DFT results

F6PaTl (space group R-3m) by r2SCAN shifted to the HSE06 gap → no(589 nm) 1.62, refractive index at 589 nm for light polarized along c 1.64
BiFeO6Tl2 (space group C2/c) by r2SCAN+U shifted to the HSE06 gap → principal refractive index at 589 nm (29° from a) 2.66, RI at 589 nm (34° from the c axis) 2.82, refractive index at 589 nm for light polarized along b 2.91